Computed values

With PET-OMAD-S+D3(BJ) (machine-learned potential), we obtain for Cs4Sn2BrCl3I4 (C2/m) a Voigt–Reuss–Hill shear modulus of 5.28 GPa, a Hill-averaged Young's modulus of 14.42 GPa, a highest Γ-point phonon frequency of the simulation cell of 241.8 cm-1, an energy of mixing ΔE_mix (reference states: Cs2SnCl2I2 and Cs2SnBr2I2, both in space group I4/mmm) of 0.816 meV/atom, a Poisson's ratio (Voigt–Reuss–Hill average) of 0.365 and a longitudinal sound velocity vl (polycrystalline) of 2.378 km/s.
With SevenNet-0 (machine-learned potential), we obtain for YSc3Al4 (Im-3m) a Voigt–Reuss–Hill shear modulus of 13.42 GPa, a Hill-averaged Young's modulus of 38.04 GPa, a highest Γ-point phonon frequency of the simulation cell of 247.7 cm-1, an energy of mixing ΔE_mix (reference states: YAl and ScAl, both in space group Pm-3m) of 26.09 meV/atom and a Poisson's ratio (Voigt–Reuss–Hill average) of 0.417.
Calculations on Ta6FeAlGa (P-6) with SevenNet-l3i5 (machine-learned potential) yield a Voigt–Reuss–Hill shear modulus of 44.59 GPa, a Hill-averaged Young's modulus of 122.5 GPa, a highest Γ-point phonon frequency of the simulation cell of 343.4 cm-1, a Poisson's ratio (Voigt–Reuss–Hill average) of 0.374, a longitudinal sound velocity vl (polycrystalline) of 4.066 km/s and a transverse wave speed cT in a polycrystalline solid of 1.826 km/s.
With PET-MAD-S 1.6 (machine-learned potential), we obtain for Nb2Ta2VAl (C2/m) a Voigt–Reuss–Hill shear modulus of 73.82 GPa, a Hill-averaged Young's modulus of 191.8 GPa, a highest Γ-point phonon frequency of the simulation cell of 466.3 cm-1, an energy of mixing ΔE_mix (reference states: Nb2V3Al and Nb2Ta3Al, both in space group R-3m) of -9.410 meV/atom, a Poisson's ratio (Voigt–Reuss–Hill average) of 0.299 and a longitudinal sound velocity vl (polycrystalline) of 5.082 km/s.
Calculations on Hf3Sc3Ru4Ni2 (I4/mmm) with MACE-MPA-0 (machine-learned potential) yield a Voigt–Reuss–Hill shear modulus of 72.81 GPa, a Hill-averaged Young's modulus of 188.6 GPa, a highest Γ-point phonon frequency of the simulation cell of 261.0 cm-1, an energy of mixing ΔE_mix (reference states: Sc3Ru2Ni and Hf3Ru2Ni, both in space group P4/mmm) of -41.34 meV/atom, a Poisson's ratio (Voigt–Reuss–Hill average) of 0.295 and a longitudinal sound velocity vl (polycrystalline) of 5.017 km/s.
Calculations on Mn2Pd3Ag5Au (Cm) with PET-OMat-S (machine-learned potential) yield a Voigt–Reuss–Hill shear modulus of 38.38 GPa, a Hill-averaged Young's modulus of 103.2 GPa, a highest Γ-point phonon frequency of the simulation cell of 178.0 cm-1, an energy of mixing ΔE_mix (reference states: Mn2Pd3Au6 and Mn2Pd3Ag6, both in space group C2/m) of -2.932 meV/atom, a Poisson's ratio (Voigt–Reuss–Hill average) of 0.344 and a longitudinal sound velocity vl (polycrystalline) of 3.899 km/s.
Calculations on CoRh2SeS3 (R-3m) with SevenNet-0 (machine-learned potential) yield a Voigt–Reuss–Hill shear modulus of 22.87 GPa, a Hill-averaged Young's modulus of 63.67 GPa, a highest Γ-point phonon frequency of the simulation cell of 326.7 cm-1, a Poisson's ratio (Voigt–Reuss–Hill average) of 0.392, a longitudinal sound velocity vl (polycrystalline) of 4.574 km/s and a transverse wave speed cT in a polycrystalline solid of 1.927 km/s.
Calculations on Au3Ag2 (I4/mmm) with EAM (force field) yield a Voigt–Reuss–Hill shear modulus of 32.66 GPa, a Hill-averaged Young's modulus of 90.85 GPa, a stiffness matrix element C11 of 203.6 GPa, a stiffness matrix element C12 of 97.83 GPa, a stiffness matrix element C13 of 124.3 GPa and a stiffness matrix element C33 of 154.0 GPa.